DFT results

NbTiS4 [P-1] / HSE06+D3(BJ) / N(E) within ~0.4 eV of E_F: 0.320 states/eV per atom / max. Γ phonon freq. (computed cell): 435.3 cm^-1
hP12-tungsten diboride / r²SCAN+SOC / N(E) within ~0.4 eV of E_F: 0.260 states/eV per atom